clean Ru(0001), ordered monolayer of the phosphonic acid C10H6F17O3P (R-PO(OH)2 → RPO3H* + ½ H2, R = 1H,1H,2H,2H-perfluorodecyl), 2.27 molecules per square nanometre, with 1 in the computational cell | BEEF-vdW on rev-vdW-DF2 geometries (remark: this kind of calculation missed its lab check; such changes were mostly too negative) | WF shift vs. uncoated substrate -0.60 eV
gas-phase reaction VCl3(NH2) → VCl3 + NH2 | a collision-limit estimate on CCSD(T)//PBE0-D3(BJ) (remark: not checked against measurements; the program warned about an electronic state) | log10 of the upper limit to the high-pressure-limit rate constant (s⁻¹) at 200 °C -14.7 | log10 of the upper limit to the high-pressure-limit rate constant (s⁻¹) at 300 °C -9.1 | log10 of the upper limit to the high-pressure-limit rate constant (s⁻¹) at 400 °C -5.1
gaseous SnF3(NH2), name: amidotrifluorotin | G0W0@ωB97X-D3(BJ)//ωB97X-D3(BJ) (remark: not checked against measurements) | binding energy of the occupied level numbered 2 from the HOMO, degenerate sets counted once 14.7 eV | binding energy of the occupied level numbered 3 from the HOMO, degenerate sets counted once 15.0 eV | binding energy of the occupied level numbered 4 from the HOMO, degenerate sets counted once 15.2 eV | binding energy of the occupied level numbered 5 from the HOMO, degenerate sets counted once 16.2 eV | binding energy of the occupied level numbered 6 from the HOMO, degenerate sets counted once 16.2 eV | binding energy of the occupied level numbered 7 from the HOMO, degenerate sets counted once 18.1 eV
gas-phase abstraction Al(CH3CH(CH3)O)(CH3)2 + Br → Al(CH3CH(CH3)O)(CH2)(CH3) + HBr | PW6B95-D3(BJ)//ωB97X-D3(BJ) (remark: the same calculation in ωB97M-V missed its lab check on activation energies; the saddle lies below the separated products) | activation enthalpy at 298 K relative to the separated reactants on the doublet surface 30.6 kJ/mol
SiC in F-43m, N on C's site at the C core of the 30° Shockley partial, Burgers vector 1/6⟨112⟩, line along ⟨110⟩, glide plane (111), core structure: glide set, with its core atoms paired along the line, one defect per 12.3 Å of line | HSE06 on r2SCAN geometries (remark: not checked against measurements) | lowest-formation-energy charge state in the dislocation core, EF at midgap 0.00 e | equilibrium charge state q in the bulk for EF = E_VBM + Eg/2 1 e | +1/0 charge-state transition energy at the dislocation core, referenced to the bulk valence band edge 0.69 eV | 0/-1 charge-state transition energy at the dislocation core, referenced to the bulk valence band edge 1.77 eV
gallium zinc oxide (amorphous, 1 Ga per 5 Zn), O atom (bonded to 4 Zn; 3.31 Å from the defect) at an O vacancy (charge 0; the missing O was bonded to 4 Zn; nearest metals Zn at 1.5 Å, Zn at 1.5 Å, Zn at 1.9 Å, Zn at 2.4 Å and Zn at 3.4 Å) | r²SCAN (remark: not checked against measurements; a learned potential made the glass; with the core hole its sign may differ) | initial-state O 1s core-level binding energy shift relative to the O average in the defect-free film 0.10 eV | initial-state ΔBE(O 1s) vs. the same atom without the defect 0.15 eV
aqueous complexation of [Ce(H2O)8]³⁺ with the dianion C4H5NO4²⁻ yielding [Ce(C4H5NO4)(H2O)6]⁺ plus 2 H2O, ligand, in any protonation state: iminodiacetate | r2SCAN-D4/SMD//B3LYP-D4 with 12 explicit outer waters (remark: the same calculation in ωB97M-V/SMD missed its lab check; the method's mean absolute error on like measurements is 2.9 log units; a structure keeps a stray imaginary mode; Ce's f orbital was held fixed, which can move it by several kJ/mol) | binding constant expressed as log10 K at 25 °C 9.5
amorphous In-Ga oxide (In:Ga = 1:2), In atom (neighbours O at 2.11, 2.17, 2.23, 2.27 and 2.35 Å; H at 1.85 Å; nearest metal Ga at 3.06 Å; 1.85 Å from the defect) at interstitial H (charge -1; as H on metal; nearest metals In at 1.8 Å, In at 2.0 Å, Ga at 2.7 Å, Ga at 2.9 Å and Ga at 3.0 Å) | HSE06 on r2SCAN geometries (remark: such values missed their lab check, which had only other elements; a learned potential made the glass; usually not the lowest form at this charge) | ¹¹⁵In quadrupolar coupling constant C_Q 286 MHz | electric field gradient asymmetry parameter 0.68
pristine monoclinic ZrO2(-111), Cl atom (in Cl3Ti; bonded to Ti) of the adsorbed product of the step TiCl3* → TiCl2* + Cl* (earlier: TiCl4 dissociates at its bond to Cl), coverage = 0.75/nm2 | PBEsol ΔSCF on r2SCAN+rVV10 geometries (remark: its lab check passed, but had no case like this; the product may have lower forms) | Cl 2p3/2 core ionization energy (relative to the vacuum level of the surface with no adsorbate, calibrated using one experimental peak) 203.79 eV
alpha-aluminium oxide in R-3c, rhombohedral, silicon–silicon defect pair (SiAl–SiAl), charge -1, spin 1/2, about C3 symmetry, nucleus: O with 4 Al at 1.85 to 1.98 Å, 4.11 Å from the atom with the most spin, mean of 3 alike | PBEsol on HSE06 geometries (remark: this charge is never the stable one) | Fermi contact hyperfine coupling a_iso of ¹⁷O -4.75 MHz | electron–nuclear dipolar coupling constant T for ¹⁷O (A∥ = A_iso + 2T) -0.43 MHz | ¹⁷O quadrupole coupling constant 2.11 MHz | local spin population from Voronoi analysis 0.003 electrons
second intermediate in the aqueous cleavage of the Si-Ge bond of Si(OH)F2-GeH3 (a cluster model of SiGe) by water, 3 further explicit waters, in pure water, associative path; at this point: with the bond broken and a new group on the center | ωB97M-V/SMD//B3LYP-D4 | central Si atomic charge (IAO) 2.06 e | partial charge on the leaving germanium from intrinsic atomic orbital analysis -0.30 e
rhombohedral bismuth triselenide in R-3m, rhombohedral, silver interstitial defect (Ag_{i}) | r2SCAN+rVV10 with HSE06 band edges (remark: a lower state may be missing; this method missed its lab check) | most positive stable charge state 1 e | minimum stable charge state 0.00 e
germanium in place of an molybdenum atom in amorphous MoN, averaged over sites | r²SCAN (remark: not checked against measurements; a learned potential made the glass; other atoms move most in some hops; some hops end in hardly any well; sites were chosen for an easy hop of the host's atom) | energy barrier for hopping into an adjacent Mo vacancy 0.54 eV | activation energy of the vacancy hop relative to that of Mo itself (difference in barriers minus vacancy binding) -1.37 eV
Cl-covered Si0.5Ge0.5(100)(2×1) (two Cl per dimer, one on each atom), one impact of a neutral 25 eV Ar atom, normal incidence, aimed 0.1 Å from the highest atom (Cl), path passing 0.10 Å from Cl 2.0 Å above the top and 0.75 Å from Ge at the top, slab at 0 K | PBEsol on r2SCAN geometries (remark: not checked against measurements; not converged with the k-mesh; one trajectory, not a mean) | E_final − E_initial (relaxed slab + outgoing species at rest vs. untouched slab + free projectile) 5.58 eV
a-SiO2 with OH coverage of 4.1 nm⁻², surface O atom (bonded to H and Si, and to Mo of the adsorbate; donating an H bond to O; 0.1 Å below the adsorbate-free surface's top heavy atom) beside intact adsorbed MoCl5, coverage = 0.69/nm2 | HSE06 ΔSCF on r2SCAN+rVV10 geometries (remark: its lab check passed, but had no case like this; one small patch, and a learned potential made the glass; the surface is metastable, as it has a lower form) | O 1s core ionization energy (relative to the vacuum level of the surface with no adsorbate, calibrated using one experimental peak) 538.82 eV | O 1s binding energy shift relative to the substrate peak 0.65 eV
atomic Br adsorbed on Al-terminated γ-TiAl(110) precovered with 7.3 Br per nm², in-plane cell area 1.37 nm² | optB88-vdW//rev-vdW-DF2 (remark: the same calculation in rev-vdW-DF2 missed its lab check on clean surfaces; the surface itself rearranges; an adsorbed state may be short-lived; the layer has a lower arrangement that the search missed; may include a further rebuilding of the surface) | energy of adsorption (negative = exothermic) -3.31 eV
(2×1)-reconstructed Si(100) surface with each dimer atom capped by a single F, etch step (*Si)2(*SiF)Si• + SF4(g) → (*Si)2(*SiF)SiF + SF3(g) (the dangling bond taking F from SF4), simulation cell of 1.18 nm² | HSE06-D3(BJ)//r2SCAN+rVV10 (remark: a structure isn't fully relaxed; its k-points omit Γ, so the gap may be too wide) | computed Eg (thin slab with surface states, after the step, any gaseous product desorbed) 1.88 eV | highest occupied energy level of the slab relative to vacuum after the reaction step and removal of any gaseous product -7.14 eV | vacuum-aligned lowest unoccupied level of the product slab, free of gaseous products -5.25 eV
near-interfacial Cl_i defect in an a-SiO2/a-InGaZnO4 stack, host a-InGaZnO4, depth from interface 2: 0.1 Å, bonded neighbors: 1 O at q = +1, 1 In and 1 Si at q = -1 | HSE06 (remark: one site in one model; this method missed its lab check) | effective electron correlation energy, U_eff, of the defect in charge state 0 -1.00 eV
polar orthorhombic (Pca21) HfO2 with La on 6.25% of the cation sites and compensating vacancies on 1.56% of the O sites, (001) film at -1% biaxial strain, one quasi-random Hf30La2O63 cell, uniform polarization reversal through the tetragonal structure | r2SCAN+rVV10 (remark: not checked against measurements; the tetragonal structure is distorted) | energy barrier for polarization reversal 78.3 meV per formula unit | energy of the switched state referenced to the as-built state, dopants staying on the same sites 50.3 meV per formula unit | spontaneous polarization Ps (half the switched charge along c) 50.3 μC/cm²
a-In–Ga–Zn–O with cation ratio In:Ga:Zn = 4:1:1, O atom (neighbours Ga at 1.91 Å (which has 3 O), In at 2.20 Å (6 O), In at 2.22 Å (5 O), In at 2.31 Å (6 O); 2.61 Å from the defect) at an O vacancy with one H 3.5 Å away (charge -1; as H on metal; the missing O was bonded to 2 In and 1 Ga; the metals nearest to the vacant site are In at 1.7 Å, In at 1.8 Å, In at 2.1 Å, In at 3.0 Å and In at 3.6 Å) | LAK on r2SCAN geometries (remark: such values missed their lab check; a learned potential made the glass; it may ionize in a larger cell; metals trap two of the electrons, and in HSE06 such forms are almost never as stable as charge +1) | nuclear quadrupole coupling constant C_Q of ¹⁷O -0.90 MHz | electric field gradient asymmetry parameter 0.63
GaSb (F-43m) with Tl replacing 3.12% of the Ga atoms (5.5×10²⁰ cm⁻³), periodic impurity array (q = 0), undoped r2SCAN+rVV10 latt. params., w/o SOC | LAK on r2SCAN geometries (remark: not checked against measurements) | VBM shift upon doping, with host-core alignment 0.032 eV | Bloch spectral weight of the VB edge 98 % | projection of the VBM state onto Tl 1.3 % | change in CBM energy due to doping, with the host atom cores as reference -0.005 eV | retained spectral weight at the conduction band minimum (CBM) 100 % | Tl contribution to the conduction band minimum 1.1 %
the aqueous reaction S(O)2(OH)(OOH) + SiH(OSiH3)3 → H2SO4 + Si(OH)(OSiH3)3, undissociated molecules at 1 mol/L in pure water, no explicit solvent | PBE0-D3(BJ)/SMD//B3LYP-D4 (remark: checked against only a few measurements) | Gibbs free energy of reaction at 25 °C -458.7 kJ/mol
O vacancy in a stack of amorphous Al2O3 sandwiched between TiN(001) electrodes, interface 1, 2.2 Å from the electrode's outermost plane, site bonded to 3 Al and 1 Ti, 8.6×10¹³ /cm² | HSE06 (remark: one site in one model; includes a wider rearrangement of the stack; not checked against measurements) | E(O in the electrode on an inner N site, that N displaced towards or into the interface) − E(O at this site) 6.21 eV
monoclinic hafnium dioxide, nickel substitutional on hafnium (NiHf), charge state -2, 2 unpaired electrons, free-carrier scattering neglected, defect concentration 1 × 10²⁰ cm⁻³ | HSE06 (partly with r2SCAN force constants) + T-matrix and Boltzmann transport (remark: the same calculation in r2SCAN missed its lab check on dopants that give free carriers; leaves out scattering by the defect's spin or reorientation; the host's anharmonic force constants fit less well than usual) | mean rate of pure mass-difference scattering of phonons by defects at 1.5 THz 0.47 ns⁻¹ | mean rate of pure mass-difference scattering of phonons by defects at 2 THz 1.5 ns⁻¹ | mean rate of pure mass-difference scattering of phonons by defects at 3 THz 9.5 ns⁻¹ | mean rate of pure mass-difference scattering of phonons by defects at 4 THz 33 ns⁻¹ | mean rate of pure mass-difference scattering of phonons by defects at 6 THz 46 ns⁻¹ | mean rate of pure mass-difference scattering of phonons by defects at 8 THz 33 ns⁻¹